Calculated properties

amorphous InGaZnO4 with 6.9 OH per nm², C atom (in C8H18N2W; bonded to N and 3 C; one of 2 alike) of the adsorbed product of the step O-H* + O-W(NtBu)2(NMe2)* → (O)2W(NtBu)2* + HNMe2 (earlier: W(NtBu)2(NMe2)2 binds at O-H and loses NMe2 as HNMe2), coverage 0.86 per nm² by r²SCAN on r²SCAN+rVV10 geometries (remark: one small patch, and a learned potential made the glass; the surface is metastable, as it has a lower form; the product may have lower forms) → ground-state Bader charge of C 0.49 e, Bader charge of C with the core hole (hole charge included) -0.66 e, Bader electrons gained by the adsorbate upon core-hole creation (overestimates the charge transfer) 0.21, range of initial-state C 1s core-level shifts among like atoms (max − min) 0.16 eV
clean Cu(111), C atom (in C4H12N2Ti; bonded to 3 H and N; C-N 1.44 Å; one of 3 alike) of the adsorbed product of the step Ti(NMe2)3* → Ti(NMe2)2* + NMe2* (earlier: Ti(NMe2)4 dissociates at its bond to NMe2), coverage 1.14 per nm² by r²SCAN on r²SCAN+rVV10 geometries (remark: the product may have lower forms) → ground-state Bader charge of C 0.35 e, Bader charge of C with the core hole (hole charge included) -0.75 e, Bader electrons gained by the adsorbate upon core-hole creation (overestimates the charge transfer) 0.71, range of initial-state C 1s core-level shifts among like atoms (max − min) 0.23 eV
hydroxylated h-La2O3(0001) with 10.0 OH nm⁻², C atom (in C3H7AlO; bonded to H, O and 2 C) of the adsorbed product of the step O-H* + O-AlMe(OiPr)* → (O)2Al(OiPr)* + CH4 (earlier: AlMe2(OiPr) monomer binds at O-H and loses Me as CH4), coverage 0.83 per nm² by r²SCAN on r²SCAN+rVV10 geometries (remark: one of several forms of this termination; the surface is metastable, as it has a lower form; the product may have lower forms) → ground-state Bader charge of C 0.62 e
OH-terminated amorphous Al2O3 (7.2 OH nm⁻²), C atom (bonded to 3 H and N; one of 6 alike) of intact adsorbed ZrCp(NMe2)3, coverage 0.45 per nm² by r²SCAN on r²SCAN+rVV10 geometries (remark: one small patch, and a learned potential made the glass; the surface is metastable, as it has a lower form; at best metastable, as a reacted form is lower; a bond of the surface opens) → ground-state Bader charge of C 0.39 e, Bader charge of C with the core hole (hole charge included) -0.77 e, Bader electrons gained by the adsorbate upon core-hole creation (overestimates the charge transfer) 0.07, range of initial-state C 1s core-level shifts among like atoms (max − min) 0.45 eV
bare β-Ga2O3 (010) surface, C atom (bonded to 3 H and O) of intact adsorbed MeOH, coverage 0.73 per nm² by r²SCAN on r²SCAN+rVV10 geometries (remark: the surface is metastable, as it has a lower form) → ground-state Bader charge of C 0.47 e, Bader charge of C with the core hole (hole charge included) -0.61 e, Bader electrons gained by the adsorbate upon core-hole creation (overestimates the charge transfer) 0.15
4H-carborundum, Be_Si-F_C complex, 4H polytype, charge +1, on the C site with 4 Si at 1.89 Å and the Si site with 4 C at 1.89 to 1.90 Å by r2SCAN → Bader charge of one C atom 2.2 Å from the defect center -2.78 e, C Bader charge averaged over 2 atoms located 2.4 Å from the center of the defect -2.77 e, Si Bader charge averaged over 2 atoms located 2.6 Å from the center of the defect 2.77 e, Bader charge of one Si atom 3.0 Å from the defect center 2.67 e, C Bader charge averaged over 4 atoms located 3.2 Å from the center of the defect -2.73 e, C Bader charge averaged over 2 atoms located 3.4 Å from the center of the defect -2.74 e
clean diamond(100) in the symmetric-dimer (2×1) structure, surface C atom (bonded to 3 C, and to Al of the adsorbate; 0.1 Å above the adsorbate-free surface's top heavy atom) beside reacted AlMe2Cl (split into CH2AlCl (on C), CH3 (on C) and H (on C)), coverage 0.99 per nm² by r²SCAN on r²SCAN+rVV10 geometries (remark: other products may be lower) → ground-state Bader charge of C -0.63 e, Bader charge of C with the core hole (hole charge included) -1.19 e
surface-hydroxylated m-HfO2(-111) (2.3 OH_t and 2.3 OH_br per nm²), C atom (bonded to N and 3 C; one of 2 alike) of intact adsorbed W(NtBu)2(NMe2)2, coverage 0.57 per nm² by r²SCAN on r²SCAN+rVV10 geometries (remark: at best metastable, as a reacted form is lower) → ground-state Bader charge of C 0.47 e, Bader charge of C with the core hole (hole charge included) -0.66 e, Bader electrons gained by the adsorbate upon core-hole creation (overestimates the charge transfer) 0.14
TiO2(110) (rutile, clean surface), C atom (in C6H18HfN3; bonded to 3 H and N; one of 6 alike) of reacted Hf(NMe2)4 (split into C6H18HfN3 (on O and Ti) and C2H6N (on Ti)), coverage 0.87 per nm² by r²SCAN on r²SCAN+rVV10 geometries (remark: other products may be lower) → ground-state Bader charge of C 0.32 e, Bader charge of C with the core hole (hole charge included) -0.80 e, Bader electrons gained by the adsorbate upon core-hole creation (overestimates the charge transfer) 0.20, range of initial-state C 1s core-level shifts among like atoms (max − min) 0.52 eV
Ru(0001) slab with H adatoms in threefold fcc sites at full monolayer coverage, C atom (in C12H31MoN4, which has no bond to the surface; bonded to N and 3 C; one of 2 alike) of reacted Mo(NtBu)2(NMe2)2 (turned into C12H31MoN4 (with H from the slab, with no bond to the surface)), coverage 0.63 per nm² by r²SCAN on r²SCAN+rVV10 geometries (remark: other products may be lower; the hole is probably overscreened in this small cell; a charge-transfer final state, so the main line may lie higher) → Bader charge of C with the core hole (hole charge included) -0.67 e, Bader electrons gained by the adsorbate upon core-hole creation (overestimates the charge transfer) 0.51
bare Ir(111), C atom (bonded to 2 H, and to 2 Ir of the surface) of intact adsorbed CH2, coverage 0.98 per nm² by r²SCAN on r²SCAN+rVV10 geometries (remark: at best metastable, as a reacted form is lower) → ground-state Bader charge of C -0.30 e, Bader charge of C with the core hole (hole charge included) -1.04 e, Bader electrons gained by the adsorbate upon core-hole creation (overestimates the charge transfer) 1.01
clean W(110), C atom (in CF; bonded to F, and to 4 W of the surface) of reacted CF2 (split into CF (on W) and F (on W)), coverage 0.88 per nm² by r²SCAN on r²SCAN+rVV10 geometries (remark: other products may be lower) → ground-state Bader charge of C -0.40 e, Bader charge of C with the core hole (hole charge included) -0.73 e, Bader electrons gained by the adsorbate upon core-hole creation (overestimates the charge transfer) 1.07
2H-molybdenum(IV) sulfide (P63/mmc), C_S-Cl_S complex, 2H polytype, at the measured lattice, charge -1, atom: C with 3 Mo at 1.99 to 2.00 Å, part of the defect by r2SCAN → ground-state Bader charge of C -0.99 e
bare MgO(100), C atom (bonded to 3 H and C; one of 3 alike) of intact adsorbed GaEt3, coverage 0.71 per nm² by r²SCAN on r²SCAN+rVV10 geometries → ground-state Bader charge of C 0.03 e, Bader charge of C with the core hole (hole charge included) -1.07 e, Bader electrons gained by the adsorbate upon core-hole creation (overestimates the charge transfer) 0.11, range of initial-state C 1s core-level shifts among like atoms (max − min) 0.16 eV
hydroxylated monoclinic ZrO2(-111), with 4.5 bridging OH per nm², C atom (bonded to H and 2 C; one of 5 alike) of intact adsorbed benzaldehyde, coverage 0.75 per nm² by r²SCAN on r²SCAN+rVV10 geometries (remark: a bond of the surface opens) → ground-state Bader charge of C -0.10 e, Bader charge of C with the core hole (hole charge included) -1.24 e, Bader electrons gained by the adsorbate upon core-hole creation (overestimates the charge transfer) 0.15, range of initial-state C 1s core-level shifts among like atoms (max − min) 0.20 eV
half-monolayer (2×1) phase of O in triply coordinated sites on Mo(110), C atom (bonded to 2 H, O and C; C-O 1.47 Å, C-C 1.51 Å; one of 2 alike) of intact adsorbed Si(OEt)4, coverage 0.89 per nm² by r²SCAN on r²SCAN+rVV10 geometries (remark: at best metastable, as a reacted form is lower) → ground-state Bader charge of C 0.39 e, Bader charge of C with the core hole (hole charge included) -0.63 e, Bader electrons gained by the adsorbate upon core-hole creation (overestimates the charge transfer) 0.39, range of initial-state C 1s core-level shifts among like atoms (max − min) 0.09 eV
Si0.5Ge0.5(100)-(2×1), with one H on each dimer atom, C atom (in C6H18N3Ti; bonded to 3 H and N; one of 6 alike) of the adsorbed product of the step Si-H* + Ti(NMe2)4 → Si-Ti(NMe2)3* + HNMe2, coverage 0.82 per nm² by r²SCAN on r²SCAN+rVV10 geometries (remark: one random arrangement of the alloy; the product may have lower forms) → ground-state Bader charge of C 0.35 e, Bader charge of C with the core hole (hole charge included) -0.77 e, Bader electrons gained by the adsorbate upon core-hole creation (overestimates the charge transfer) 0.15, range of initial-state C 1s core-level shifts among like atoms (max − min) 0.14 eV
bare AlN(10-10), C atom (bonded to O and W, and to N of the surface; C-O 1.29 Å, C-W 2.20 Å, C-surface N 1.44 Å) of intact adsorbed W(CO)6, coverage 1.08 per nm² by r²SCAN on r²SCAN+rVV10 geometries (remark: at best metastable, as a reacted form is lower; a bond of the surface opens; less sure, as electrons probably drifted into a level that the hole pulls down) → Bader charge of C with the core hole (hole charge included) 0.04 e, Bader electrons gained by the adsorbate upon core-hole creation (overestimates the charge transfer) 0.72
dried amorphous SiO2, with strained, exposed Si and 1.4 free OH per nm², C atom (bonded to 2 H, O and C; one of 3 alike) of intact adsorbed (3-aminopropyl)triethoxysilane, coverage 0.69 per nm² by r²SCAN on r²SCAN+rVV10 geometries (remark: one small patch, and a learned potential made the glass; the surface is metastable, as it has a lower form) → ground-state Bader charge of C 0.48 e, Bader charge of C with the core hole (hole charge included) -0.56 e, Bader electrons gained by the adsorbate upon core-hole creation (overestimates the charge transfer) 0.06, range of initial-state C 1s core-level shifts among like atoms (max − min) 0.35 eV
pristine (001) facet of C54-type TiSi2, C atom (in C9H24N3Ti; bonded to 3 H and N; C-N 1.44 Å) of reacted Ti(NEtMe)4 (split into C9H24N3Ti (on Si and Ti) and C3H8N (on Ti)), coverage 0.64 per nm² by r²SCAN on r²SCAN+rVV10 geometries (remark: the thin slab distorts; the surface is metastable, as it has a lower form; other products may be lower) → ground-state Bader charge of C 0.34 e, Bader charge of C with the core hole (hole charge included) -0.78 e, Bader electrons gained by the adsorbate upon core-hole creation (overestimates the charge transfer) 0.56
titanium mononitride (Fm-3m), (100) cleavage through a layer of interstitial C, 2.79 C per nm² or 1 per 4 primitive cells of the plane, neutral cell, cut between atomic planes 2.12 Å apart, with Ti and N outermost on both sides, with C on the relaxed surface after cleaving by r2SCAN → QTAIM atomic charge q(C) -0.70 e, shortest carbon-nitrogen distance 1.343 Å, height h_C above the highest host surface atom -0.97 Å
clean Co(0001), C atom (bonded to 2 H, C and I) of intact adsorbed EtI, coverage 1.19 per nm² by r²SCAN on r²SCAN+rVV10 geometries (remark: at best metastable, as a reacted form is lower) → ground-state Bader charge of C -0.19 e, Bader charge of C with the core hole (hole charge included) -1.12 e, Bader electrons gained by the adsorbate upon core-hole creation (overestimates the charge transfer) 0.94
clean Pt(111), C atom (in C5H16NSi2; bonded to 3 H and Si; one of 5 alike) of reacted SiMe3(NHSiMe3) (split into C5H16NSi2 (on Pt) and CH3 (on Pt)), coverage 0.94 per nm² by r²SCAN on r²SCAN+rVV10 geometries (remark: other products may be lower) → ground-state Bader charge of C -0.76 e, Bader charge of C with the core hole (hole charge included) -1.37 e, Bader electrons gained by the adsorbate upon core-hole creation (overestimates the charge transfer) 0.56, range of initial-state C 1s core-level shifts among like atoms (max − min) 0.25 eV
clean Cu2O(111), C atom (in CH3AlCl; bonded to 3 H and Al) of reacted AlMe2Cl (split into CH3AlCl (on Cu and O) and CH3O (with O from the slab, with no bond to the surface)), coverage 0.81 per nm² by r²SCAN on r²SCAN+rVV10 geometries (remark: another termination may be more stable; the surface is metastable, as it has a lower form; other products may be lower) → ground-state Bader charge of C -0.72 e, Bader charge of C with the core hole (hole charge included) -1.38 e, Bader electrons gained by the adsorbate upon core-hole creation (overestimates the charge transfer) 0.14